Relaxed structures from a DFT study of the etch step O3(g) → O (on 1 C) + O2 (on 1 C) (O3 breaking its O-O bond) on bare diamond(100), with symmetric dimers (2×1)

They can include metastable forms and reference structures, such as a clean host or a free molecule. Learned potentials proposed many of the starting structures, and made any amorphous part.

A slab (C128H16), relaxed in r2SCAN+rVV10 with the first 64 atoms held:
144
Lattice="10.0616 0 0 0 10.0616 0 0 0 22.5" pbc="T T F"
H 0.001 0.067 6
H 2.516 0.067 6
H 5.032 0.066 6
H 7.547 0.067 6
H 0.001 2.549 6.038
H 2.516 2.549 6.038
H 5.032 2.549 6.038
H 7.547 2.549 6.038
H 0 5.096 6.001
H 2.516 5.096 6.001
H 5.031 5.096 6.001
H 7.546 5.096 6.001
H 0 7.579 6.038
H 2.516 7.579 6.038
H 5.031 7.579 6.038
H 7.546 7.579 6.038
C 0.001 0.481 7.013
C 2.516 0.481 7.013
C 5.032 0.481 7.013
C 7.547 0.481 7.013
C 0.001 2.103 7.038
C 2.516 2.103 7.038
C 5.032 2.103 7.038
C 7.547 2.103 7.038
C 0.001 5.511 7.013
C 2.516 5.511 7.014
C 5.031 5.511 7.014
C 7.547 5.511 7.014
C 0 7.133 7.038
C 2.516 7.133 7.038
C 5.031 7.133 7.038
C 7.547 7.133 7.038
C 1.258 0.115 7.818
C 3.774 0.115 7.818
C 6.289 0.115 7.818
C 8.805 0.115 7.818
C 1.258 5.146 7.818
C 3.774 5.146 7.818
C 6.289 5.146 7.819
C 8.804 5.146 7.818
C 1.258 2.451 7.853
C 3.774 2.451 7.853
C 6.289 2.451 7.853
C 8.805 2.451 7.853
C 1.258 7.481 7.852
C 3.774 7.481 7.853
C 6.289 7.481 7.853
C 8.804 7.481 7.853
C 1.258 3.819 8.641
C 3.774 3.819 8.641
C 6.289 3.819 8.642
C 8.804 3.819 8.641
C 1.258 8.85 8.641
C 3.774 8.85 8.641
C 6.289 8.85 8.641
C 8.804 8.85 8.641
C 1.258 1.255 8.829
C 3.774 1.255 8.829
C 6.289 1.255 8.829
C 8.805 1.255 8.829
C 1.258 6.286 8.829
C 3.774 6.286 8.83
C 6.289 6.286 8.83
C 8.804 6.286 8.83
C 0.001 3.82 9.566
C 2.516 3.821 9.566
C 5.031 3.82 9.566
C 7.547 3.821 9.566
C 0.001 8.851 9.565
C 2.516 8.851 9.565
C 5.031 8.851 9.565
C 7.547 8.851 9.565
C 0.001 1.258 9.681
C 2.516 1.258 9.681
C 5.031 1.258 9.681
C 7.547 1.258 9.681
C 0 6.289 9.681
C 2.516 6.289 9.681
C 5.031 6.289 9.681
C 7.547 6.289 9.681
C 0.001 2.564 10.44
C 2.516 2.564 10.44
C 5.031 2.564 10.44
C 7.547 2.564 10.44
C 0.001 7.595 10.44
C 2.516 7.595 10.44
C 5.031 7.595 10.44
C 7.547 7.595 10.44
C 0.001 0.014 10.598
C 2.516 0.014 10.598
C 5.031 0.014 10.598
C 7.547 0.014 10.598
C 0.001 5.045 10.598
C 2.516 5.045 10.598
C 5.031 5.045 10.598
C 7.547 5.045 10.598
C 1.258 2.566 11.278
C 3.774 2.566 11.278
C 6.289 2.566 11.278
C 8.804 2.566 11.278
C 1.258 7.597 11.278
C 3.774 7.597 11.278
C 6.289 7.597 11.278
C 8.804 7.597 11.278
C 1.258 0.014 11.539
C 3.774 0.014 11.539
C 6.289 0.014 11.539
C 8.804 0.014 11.539
C 1.258 5.045 11.539
C 3.774 5.045 11.539
C 6.289 5.045 11.539
C 8.804 5.045 11.539
C 1.258 1.374 12.326
C 3.774 1.375 12.326
C 6.289 1.374 12.326
C 8.804 1.374 12.326
C 1.258 6.405 12.326
C 3.774 6.405 12.326
C 6.289 6.405 12.326
C 8.804 6.405 12.326
C 1.258 3.711 12.351
C 3.774 3.711 12.351
C 6.289 3.711 12.351
C 8.804 3.711 12.351
C 1.258 8.742 12.351
C 3.774 8.742 12.351
C 6.289 8.742 12.351
C 8.804 8.742 12.35
C 0 1.839 13.013
C 2.516 1.839 13.014
C 5.031 1.839 13.014
C 7.547 1.839 13.014
C 0.001 3.235 13.029
C 2.516 3.235 13.03
C 5.031 3.235 13.029
C 7.547 3.235 13.03
C 0.001 6.87 13.014
C 2.516 6.87 13.014
C 5.031 6.87 13.014
C 7.547 6.87 13.013
C 0.001 8.266 13.029
C 2.516 8.266 13.03
C 5.031 8.266 13.03
C 7.547 8.266 13.029

A slab (C128H16O3), relaxed in r2SCAN+rVV10 with the first 64 atoms held:
147
Lattice="10.0616 0 0 0 10.0616 0 0 0 22.5" pbc="T T F"
H 0.001 0.067 6
H 2.516 0.067 6
H 5.032 0.066 6
H 7.547 0.067 6
H 0.001 2.549 6.038
H 2.516 2.549 6.038
H 5.032 2.549 6.038
H 7.547 2.549 6.038
H 0 5.096 6.001
H 2.516 5.096 6.001
H 5.031 5.096 6.001
H 7.546 5.096 6.001
H 0 7.579 6.038
H 2.516 7.579 6.038
H 5.031 7.579 6.038
H 7.546 7.579 6.038
C 0.001 0.481 7.013
C 2.516 0.481 7.013
C 5.032 0.481 7.013
C 7.547 0.481 7.013
C 0.001 2.103 7.038
C 2.516 2.103 7.038
C 5.032 2.103 7.038
C 7.547 2.103 7.038
C 0.001 5.511 7.013
C 2.516 5.511 7.014
C 5.031 5.511 7.014
C 7.547 5.511 7.014
C 0 7.133 7.038
C 2.516 7.133 7.038
C 5.031 7.133 7.038
C 7.547 7.133 7.038
C 1.258 0.115 7.818
C 3.774 0.115 7.818
C 6.289 0.115 7.818
C 8.805 0.115 7.818
C 1.258 5.146 7.818
C 3.774 5.146 7.818
C 6.289 5.146 7.819
C 8.804 5.146 7.818
C 1.258 2.451 7.853
C 3.774 2.451 7.853
C 6.289 2.451 7.853
C 8.805 2.451 7.853
C 1.258 7.481 7.852
C 3.774 7.481 7.853
C 6.289 7.481 7.853
C 8.804 7.481 7.853
C 1.258 3.819 8.641
C 3.774 3.819 8.641
C 6.289 3.819 8.642
C 8.804 3.819 8.641
C 1.258 8.85 8.641
C 3.774 8.85 8.641
C 6.289 8.85 8.641
C 8.804 8.85 8.641
C 1.258 1.255 8.829
C 3.774 1.255 8.829
C 6.289 1.255 8.829
C 8.805 1.255 8.829
C 1.258 6.286 8.829
C 3.774 6.286 8.83
C 6.289 6.286 8.83
C 8.804 6.286 8.83
C 0.001 3.82 9.564
C 2.516 3.82 9.566
C 5.03 3.819 9.564
C 7.547 3.819 9.563
C 5.035 8.849 9.571
C 2.515 8.851 9.567
C 7.547 8.851 9.564
C 10.06 8.85 9.569
C 0.002 1.259 9.678
C 2.516 1.258 9.681
C 5.031 1.258 9.68
C 7.546 1.259 9.678
C 2.515 6.288 9.682
C 5.033 6.29 9.685
C 7.547 6.289 9.68
C 10.06 6.291 9.684
C 0.001 2.564 10.439
C 2.516 2.564 10.44
C 5.03 2.563 10.439
C 7.547 2.564 10.439
C 2.515 7.593 10.443
C 7.547 7.595 10.441
C 5.042 7.592 10.455
C 10.052 7.593 10.453
C 0.002 0.018 10.591
C 2.517 0.014 10.597
C 5.031 0.014 10.596
C 7.547 0.016 10.591
C 0.001 5.044 10.595
C 2.515 5.045 10.599
C 5.029 5.041 10.593
C 7.546 5.042 10.59
C 1.258 2.566 11.278
C 3.773 2.565 11.278
C 6.288 2.564 11.276
C 8.805 2.567 11.276
C 1.252 7.596 11.285
C 3.776 7.595 11.282
C 6.32 7.596 11.303
C 8.779 7.604 11.3
C 1.259 0.016 11.535
C 3.775 0.013 11.539
C 6.289 0.015 11.531
C 8.808 0.019 11.521
C 1.256 5.043 11.54
C 3.773 5.043 11.539
C 6.286 5.036 11.522
C 8.804 5.042 11.526
C 1.258 1.375 12.324
C 3.774 1.374 12.326
C 6.289 1.373 12.324
C 8.805 1.375 12.321
C 3.773 3.71 12.35
C 6.288 3.709 12.346
C 8.804 3.712 12.348
C 1.252 6.4 12.335
C 3.774 6.403 12.327
C 6.295 6.395 12.309
C 8.802 6.413 12.31
C 6.293 8.743 12.341
C 8.805 8.754 12.324
C 1.258 3.71 12.35
C 1.257 8.749 12.351
C 3.775 8.741 12.352
C -0.001 1.839 13.011
C 2.516 1.838 13.013
C 5.032 1.838 13.013
C 7.547 1.839 13.008
C 0 3.236 13.03
C 2.516 3.235 13.03
C 5.032 3.235 13.028
C 7.546 3.235 13.027
C 2.514 6.87 13.017
C 5.038 6.867 13.009
C 10.047 6.87 13.014
C 2.515 8.265 13.028
C 5.04 8.26 13.018
C 10.056 8.287 13.013
C 7.531 6.713 13.108
C 7.568 8.462 13.197
O 7.491 6.207 14.392
O 7.582 8.875 14.42
O 8.42 6.787 15.125
